With rev-vdW-DF2//r2SCAN+rVV10, we obtain for 4H-SiC(000-1)–H (one H per topmost C) after Cl substitution at 1.0 sites per nm² (A = 0.98 nm² per surface cell) (remark: on the hexagonally stacked one of this polytype's two terraces; r2SCAN+rVV10 missed its lab check on level shifts) a surface-modification-induced change in vacuum level relative to the electrostatic potential at the slab center of 0.44 eV.